Simulation summary

Formula	Case	Theory	Remark	Direct non-radiative multiphonon capture cross-section for electrons at room temperature, defect initially in charge state +1 [cm²]
4H-SiC	Si_C–Fᵢ pair, on the hexagonal site of C, net spin 0 μB at charge +1 and 1 μB at charge 0, in a metastable form at charge +1	r²SCAN + one-dimensional multiphonon theory with HSE06 coupling	one charge is never the lowest (negative U); the carrier changes its orbital on the way; one vibration describes it poorly; from an extrapolated curve; other routes probably dominate; such values missed their lab check badly, and real capture can be far faster	3.4e-15